Simulation summary

r²SCAN+rVV10 predicts that one CH4 molecule in amorphous-phase SiO2 (at one cell's bottleneck, in a ring of 9 Si and 9 O atoms, centred 2.05 Å from the nearest atom of the undisturbed glass, closest contact H to O 1.96 Å) (remark: a learned potential made the glass) has a hopping distance for the barrier crossing of 6.3 Å, a maximum net host-atom displacement Δr_max for the jump of 0.5 Å, an E_TS − E(shallower site) for that single hop at coarser settings of 1.53 eV and a single-hop migration barrier from the deeper site (coarser settings) of 1.91 eV.